Computed values

Compound; System; Functional; Remark; Result
bare Cu(111); "reaction RuO4 → RuO3* + O* at a full inhibitor layer of 1-hexyne (bound by BuCCH → C6H9* + ½ H2; 6.1 per nm²), less one molecule per cell,, 1.48 nm² cell"; optB88-vdW//r²SCAN+rVV10; not checked against measurements; reaction energy with the products still adsorbed, referenced to the separated reactants -2.42 eV
aqueous reaction H3PO4 + Y(OH)2(OYCl2(H2O))(H2O) → YCl2(OP(O)(OH)2)(H2O) + Y(OH)3(H2O); in pure water, 1 M undissociated molecules, continuum solvation only; PBE0-D3(BJ)/SMD//B3LYP-D4; checked against only a few measurements; ΔG of reaction (25 °C) -3.9 kJ mol⁻¹